r2SCAN+rVV10 gives AlMe2(OiPr) adsorbed on hydroxylated wurtzite ZnO(0001), with 5.6 bridging OH per nm² (coverage 0.92 per nm², intact) (remark: the slab has an unscreened polarization field; a bond of the surface opens) a shortest bond from adsorbate C to surface Zn of 2.32 Å, a shortest bond from adsorbate O to surface Zn of 2.09 Å, a shortest bond from adsorbate Al to surface O of 1.77 Å, a largest change in Al-O bond length on adsorption of 0.118 Å, a largest change in Al-C bond length on adsorption of 0.105 Å and a largest change in C-O bond length on adsorption of 0.026 Å.